compound & case & method & remark & initial-state part of the C 1s shift (relative to C bonded to 2 H, O and C in gaseous Sb(OEt)3) [eV] \\
\hline
(101) face of alpha-cristobalite SiO2 carrying 4.9 hydroxyls per square nanometre as single silanols & C atom (in C5H14OSbSiTe; bonded to 2 H, O and C) of the adsorbed product of the step O-Sb(OEt)2* + Te(SiMe3)2 → O-Sb(OEt)(Te(SiMe3))* + SiMe3(OEt) (earlier: Sb(OEt)3 binds at O-H and loses OEt as EtOH), surface coverage 0.61 nm⁻² & r²SCAN ΔSCF on r²SCAN+rVV10 geometries & not checked against measurements; the product may have lower forms & 0.73 \\